Computed values

Pt(100) on LaPt2(100), lattice match 2
functional: r2SCAN+rVV10
work of separation: 4.05 J/m²
shortest distance across: 2.78 Å
contact potential: 1.87 eV

Sb2S3(100) on SrHCl(001)
functional: r2SCAN+rVV10
work of separation: 0.175 J/m²
shortest distance across: 3.16 Å
interface dipole: -0.00331 eV

Ca3SnO(100) on AuBr(001)
functional: r2SCAN+rVV10
work of separation: 1.75 J/m²
shortest distance across: 2.80 Å
interface dipole: -3.68 eV

Li3P(10-11) on YSF(10-10), lattice match 2
functional: r2SCAN+rVV10
work of separation: 0.751 J/m²
shortest distance across: 1.99 Å
interface dipole: -1.04 eV

Pd3Sn(111) on SiSe2(100)
functional: r2SCAN+rVV10
remark: this method failed a lab check: work of separation
work of separation: 0.460 J/m²

rhombohedral LaAlO3(0001) on NaRhO2(0001)
functional: r2SCAN+rVV10
work of separation: 1.41 J/m²
shortest distance across: 2.27 Å
interface dipole: 1.96 eV

Fm-3m HoTe(100) on I4/mcm TlInTe2(211)
functional: r2SCAN+rVV10
remark: this method failed a lab check: work of separation
work of separation: 0.770 J/m²

Ti(10-10) on Pd5B2(100)
functional: r2SCAN+rVV10
work of separation: 4.50 J/m²
shortest distance across: 2.31 Å
contact potential: -0.868 eV

Fm-3m ThN(100) on I4/mmm Ca4Bi2O(001)
functional: r2SCAN+rVV10
remark: this method failed a lab check: work of separation
work of separation: 0.882 J/m²

Fm-3m NdTe(100) on Fm-3m LaS(100)
functional: r2SCAN+rVV10
work of separation: 0.655 J/m²
shortest distance across: 3.29 Å
contact potential: 1.35 eV

Mo3Ge(111) on Cu(111), lattice match 3
functional: r2SCAN+rVV10
work of separation: 3.58 J/m²
shortest distance across: 2.55 Å
contact potential: -0.766 eV

Ti(10-10) on BaHfN2(001)
functional: r2SCAN+rVV10
remark: this method failed a lab check: work of separation
work of separation: 1.86 J/m²

RuSi(110) on AgInO2(01-12), lattice match 2
functional: r2SCAN+rVV10
work of separation: 2.18 J/m²
shortest distance across: 1.64 Å
interface dipole: 0.688 eV

P42/mnm MgF2(100) on R-3c Al2O3(01-12)
functional: r2SCAN+rVV10
work of separation: 1.68 J/m²
shortest distance across: 1.75 Å
interface dipole: 1.01 eV

AlInAs2(112) [zincblende (110)] on HgCdTe2(100) [zincblende (110)]
functional: r2SCAN+rVV10
work of separation: 0.512 J/m²
shortest distance across: 2.52 Å
interface dipole: 0.0703 eV

hexagonal NbN(10-10) on YSe(100)
functional: r2SCAN+rVV10
work of separation: 1.98 J/m²
shortest distance across: 2.46 Å
contact potential: 2.99 eV